With SevenNet-0 (machine-learned potential), we obtain for MnFe2CoB2 [Cm, No. 8] (+1.6% biaxial strain in the (001) plane, other dimensions held) a strain energy of 5.555 meV/atom and a mean in-plane stress σ_∥ (positive = tensile) of 6.064 GPa.
With PET-MAD-S 1.6 (machine-learned potential), we obtain for beta′-AgZn [Pm-3m] (+0.75% shear strain between [001] and [110]) a strain energy of 0.180 meV/atom and a shear component of the stress tensor of 0.477 GPa.